Computed values

[r2SCAN+rVV10] SnSF2 [No. 1]: density = 3.94 g/cm^3, E_compound − E_competing phases = 70 meV per atom, cohesive energy = 3.91 eV atom⁻¹
[r²SCAN] Ta3V [Pmm2]: formation enthalpy = -0.01 eV atom⁻¹
[r²SCAN] Sr-åkermanite (distrontium magnesium disilicate), (102)-oriented surface (remark: perhaps lowered by a distortion): surface energy per unit area = 1.15 J/m²
[r²SCAN] InGe3N5 [No. 4]: formation enthalpy = -0.03 eV atom⁻¹
[r2SCAN+rVV10] Bi2ZnZrO6 [No. 4]: density = 8.13 g/cm^3, E_compound − E_competing phases = 104 meV per atom, cohesive energy = 5.03 eV atom⁻¹
[r²SCAN] Zn2AuInO4 [R3m], (10-14) surface (remark: may be polar): surface energy per unit area = 1.21 J/m²
[r²SCAN] Ti4FeC3 [No. 51]: formation enthalpy = -0.71 eV atom⁻¹
[PBEsol] V2Pd7Te2 [No. 38]: largest atomic magnetic moment = 1.19 μ_B, saturation magnetic polarisation Js = 0.00 T, absolute value of the spin polarization at EF = 0.00 %, lowest energy among non-FM spin configurations, referenced to FM = -20 meV per magnetic atom
[r2SCAN+U] LiCuMg3Ni3O8 [No. 166]: bulk modulus B0 = 178 GPa
[r²SCAN] Sr2MoOS3 [No. 2]: density = 4.06 g/cm^3, E_compound − E_competing phases = 99 meV per atom, cohesive energy = 4.98 eV atom⁻¹, DOS(EF) = 0.11 per eV per atom
[r²SCAN] W2Mo2CH2 (100) [No. 55]: surface energy per unit area = 2.59 J/m²
[r²SCAN] SrYO(BO3) [No. 62]: density = 4.36 g/cm^3, cohesive energy = 6.70 eV atom⁻¹